Q: What does PBEsol give for cubic LaAuCu₄ (space group F4̄3m)?
A: The mean atomic volume is 15 Å3/atom.

Task: estimate the HSEsol result for wurtzstannite Cu₂ZnGeS₄ (+1.6% uniaxial strain along [010], other dimensions held).
Answer: calculated band gap 1.7 eV
As measured, unstrained Cu2ZnGeS4 (orthorhombic, Pmn21) has a band gap of 2.2 eV.